Task: estimate the r2SCAN ΔSCF on r2SCAN+rVV10 geometries result for a C atom (bonded to 3 H and Al; one of 2 alike) of intact adsorbed AlMe2Cl on Si(100)-(2×1) with every dimer capped by one NH2 and one H, the NH2 groups aligned on one side of the row (surface concentration Γ = 0.85 nm⁻²) (remark: not checked against measurements).
Answer: core-level C 1s binding-energy shift (relative to C bonded to 3 H and Al in gaseous AlMe2Cl) -2.31 eV, initial-state part of the C 1s shift (relative to C bonded to 3 H and Al in gaseous AlMe2Cl) -1.21 eV and final-state (screening) part of the C 1s shift (relative to C bonded to 3 H and Al in gaseous AlMe2Cl) -1.10 eV

Task: estimate the r2SCAN+rVV10 result for the etch step (*Ge)2(*SiH)GeH + H2O(g) → (*Ge)2(*SiH)Ge(OH) + H2(g) (H2O replacing H) on Si0.5Ge0.5(100) 2×1 with a single H bonded to each dimer atom (1.22 nm² slab cell) (remark: one random arrangement of the alloy).
Answer: zero-point correction to the activation barrier (from the adsorbed state) -0.08 eV, zero-point correction to the transition-state energy (relative to the separated reactants) -0.03 eV, zero-point correction to the adsorption energy before reaction 0.05 eV and zero-point correction to the reaction energy (from the separated reactants to the separated products) -0.15 eV

Task: estimate the rev-vdW-DF2 result for Ti(cyclo[CCHCHCHCHCH]) adsorbed on Si/Ti-terminated Ti5Si3(0001) (remark: the program warned about an electronic state).
Answer: shortest bond from adsorbate Ti to surface Si 2.53 Å, shortest bond from adsorbate Ti to surface Ti 2.54 Å, shortest bond from adsorbate C to surface Si 1.99 Å, shortest bond from adsorbate C to surface Ti 2.21 Å, shortest bond from adsorbate H to surface Ti 2.13 Å and longest Ti-C bond length within the adsorbate 2.30 Å

Task: estimate the r2SCAN ΔSCF on r2SCAN+rVV10 geometries result for a Si atom (in Cl5Si2; bonded to 3 Cl and Si) of reacted Si2Cl6 (split into Cl5Si2 (on Al and O) and Cl (on Al)) on bare α-Al2O3(0001) (coverage 0.73 per nm²) (remark: its lab check passed, but had no case like this; other products may be lower).
Answer: core-level Si 2p3/2 binding energy (from the vacuum level of the adsorbate-free surface, calibrated to one measured line) 107.39 eV

Q: What does LAK on r2SCAN geometries give for an In atom (bonded to 4 O and 1 H; to 5 O without the defect; 1.97 Å from the defect) at an O vacancy holding one H (charge +1; as H on metal; the missing O was bonded to 4 In; nearest metals In at 2.2 Å, In at 2.3 Å, In at 2.5 Å, In at 2.5 Å and Ga at 3.5 Å) in amorphous InGaZnO4 of low density (5.53 g/cm³) (remark: such values missed their lab check, which had only other elements; a learned potential made the glass)?
A: The quadrupole coupling C_Q of ¹¹⁵In is 213 MHz.

Task: estimate the PBEsol ΔSCF on r2SCAN+rVV10 geometries result for a Ta atom (bonded to 5 Cl, and to Co and 3 Si of the surface) of intact adsorbed TaCl5 on pristine CoSi2(111) terminated by a complete Si–Co–Si triple layer (surface concentration Γ = 0.91 nm⁻²) (remark: its lab check passed, but had no case like this; its calibration, in a metal, may not carry over; at best metastable, as a reacted form is lower; less sure for a transition metal in a compound).
Answer: core-level Ta 4f7/2 binding energy (from the Fermi level, calibrated to one measured line) 24.41 eV

Task: estimate the LAK on r2SCAN geometries result for a metal with a share of the trapped electrons at interstitial H (charge -1; with two electrons trapped on metals) in amorphous In-Ga-Zn oxide (In:Ga:Zn = 1:1:2) (remark: such values missed their lab check, which had only other elements; a learned potential made the glass; some sites may ionize in a larger cell; some sites aren't minima in HSE06; most sites include a lasting rearrangement of the glass; most sites are probably less stable than at charge +1).
Answer: size of the quadrupole coupling C_Q of ¹¹⁵In (mean over the 3 sites where it's bonded to 5 O) 187 MHz

Q: What does GGA-PBEsol give for C (space group Fd-3m, no. 227) (under (111)[11-2] shear, all other stress components relaxed)?
A: The true shear stress (at 34.1% shear strain) is 89.8 GPa.

Q: What does r2SCAN+rVV10 give for wurtzite AlN co-doped with Mg (25% of cation sites) and Zr (25% of cation sites) (0 GPa, Al24Mg12Zr12N48 quasirandom supercell, single configuration) (remark: not checked against measurements)?
A: The lattice constant a is 3.330 Å and the lattice constant c is 5.005 Å.

Task: estimate the LC-ωPBE-D3(BJ)/SMD//B3LYP-D4 result for the aqueous cleavage of the Si-O bond of SiF2-O in the ring SiF2O(SiH2O)3 (a cluster model of SiO2) by HF (explicit solvation by 3 further H2O, 1 mol dm⁻³ etchant, associative mechanism as an alternative to the lowest route found) (remark: this method missed its lab check).
Answer: Gibbs energy barrier at 25 °C (largest rise from the reactants or any minimum reached first) 47.7 kJ/mol

Task: estimate the transition-state theory on ωB97M(2)//PBE0-D3(BJ) with Lindemann falloff result for the gas-phase reaction Ta(N(CH3)2)5 → TaH(N(CH3)2)4 + CH3NCH2 (remark: the same calculation in ωB97M-V missed its lab check on main-group rates; the saddle lies below the separated products).
Answer: log10 of the rate constant in s⁻¹ (300 °C, in 100 Pa of N2) -0.7

Task: estimate the ωB97M-V//ωB97X-D3(BJ) result for gaseous RhCl4 (name: rhodium tetrachloride) (remark: not checked against measurements; spin-contaminated).
Answer: vertical ionization energy 10.42 eV

Q: What does r2SCAN-D4//ωB97X-D3(BJ) give for dissociative electron attachment to gas-phase As(SiH3) giving SiH3⁻ and As (remark: not checked against measurements)?
A: The thermochemical threshold energy at 0 K is 1.17 eV.

Q: What does ωB97M(2)//PBE0-D3(BJ) give for the gas-phase reaction Zr(NMe2)3(NEtMe) → Zr(NHMe)(NMe2)3 + C2H4 (remark: not checked against measurements)?
A: The reaction enthalpy at 298 K is 90.8 kJ/mol.

Q: What does PBE0-D3(BJ)//ωB97X-D3(BJ) give for the gas-phase ion-pair formation e⁻ + Si(nPr)(OMe)2 → Si(nPr)(OMe)⁺ + OCH3⁻ + e⁻ (remark: not checked against measurements)?
A: The thermochemical threshold energy at 0 K is 9.39 eV.

Q: What does harmonic transition-state theory on RPBE//rev-vdW-DF2 give for the surface reaction CH3C(C)(CH3)NH2_ads → CH3C(C)CH3_ads + NH2_ads over Mo(110)?
A: The log10 of the forward rate constant in s⁻¹ (200 °C) is 6.2, the log10 of the forward rate constant in s⁻¹ (300 °C) is 7.5, the log10 of the forward rate constant in s⁻¹ (400 °C) is 8.4 and the log10 of the backward rate constant in s⁻¹ (300 °C, per site at unit coverages) is 0.4.

Q: What does r²SCAN give for an In atom (with a share of the trapped electrons; neighbours O at 2.10, 2.23 and 2.26 Å; nearest metal Zn at 2.55 Å; 2.17 Å from the defect) at an O vacancy holding one H (charge -1; as H on metal; the missing O was bonded to 2 In, 1 Ga and 1 Zn; nearest metals Ga at 2.0 Å, In at 2.2 Å, In at 2.2 Å, Zn at 2.3 Å and In at 3.4 Å) in non-crystalline In–Ga–Zn oxide with [In]:[Ga]:[Zn] = 5:1:3 (remark: not checked against measurements; a learned potential made the glass; it may ionize in a larger cell; metals trap two of the electrons, and in HSE06 such forms are almost never as stable as charge +1; without the cell's charged background, about 0.2 eV higher per unit of positive charge; with the core hole its sign may differ)?
A: The initial-state In 1s binding-energy shift (relative to its element's mean in the defect-free film) is 0.07 eV and the initial-state In 1s binding-energy shift (relative to the same atom without the defect) is 0.17 eV.

Task: estimate the HSE result for copper on the boron site in freestanding monolayer h-BN.
Answer: highest stable charge 0.00 e and lowest stable charge -1 e

Q: What does ωB97M-V//ωB97X-D3(BJ) give for gaseous TaOF2⁺ (cation of: difluorooxotantalum)?
A: The ground-state spin multiplicity is 1.

Q: What does HSE give for Co at an interstitial site (Co_{i}) in bromellite (BeO) (remark: a lower state may be missing; the guest may have taken a host atom's site; less sure for a partly filled d or f shell; the host's gap may be too narrow; this method missed its lab check)?
A: The transition level above valence band (+3/+2) is 1.12 eV, the transition level below conduction band (+3/+2) is 8.44 eV, the transition level above valence band (+2/+1) is 3.43 eV and the transition level below conduction band (+2/+1) is 6.14 eV.

Q: What does r2SCAN+rVV10 give for Se interstitial inside the layer of free-standing monolayer 2H-WSe2 (remark: the same atoms are lower as another defect; such values missed their lab check)?
A: The transition level above valence band (0/-1) is 1.63 eV, the transition level below conduction band (0/-1) is 0.07 eV and the transition level relative to the vacuum level (0/-1) is -3.71 eV.

Task: estimate the rev-vdW-DF2//r2SCAN+rVV10 result for the reaction O-H* + MoF6 → O-MoF5* + HF at a full inhibitor layer of butylphosphonic acid (bound by BuPO3H2 + OH* → PC4H10O3* + H2O; 3.4 per nm²), less one molecule per cell, on amorphous SiO2 surface with an OH density of 4.1 nm⁻² (in-plane cell area 1.45 nm²) (remark: not checked against measurements; one patch of a glass that a learned potential made; the separated products may be too high; the slab has a lower form).
Answer: reaction energy (from the separated reactants to the separated products) 0.21 eV

Q: What does rev-vdW-DF2 give for the reaction CNH* → CN* + H* on Si-terminated C54-TiSi2(111) (remark: not checked against measurements; the surface itself rearranges)?
A: The reaction energy (each species adsorbed separately) is -0.01 eV.

Q: What does HSE give for interstitial H near the interface of SiO2 on Si0.75Ge0.25(001) strained to Si (8.3 Å from interface 1 on the Si0.75Ge0.25 side, q = +1: bonded to 1 Ge and 1 Si, q = -1: bonded to 1 Si) (remark: one site in one model; this method missed its lab check)?
A: The transition level above valence band of Si0.75Ge0.25 (+1/-1) is 0.46 eV, the transition level below conduction band of Si0.75Ge0.25 (+1/-1) is 0.46 eV, the transition level above valence band of amorphous SiO2 (+1/-1) is 4.17 eV and the transition level below conduction band of amorphous SiO2 (+1/-1) is 3.30 eV.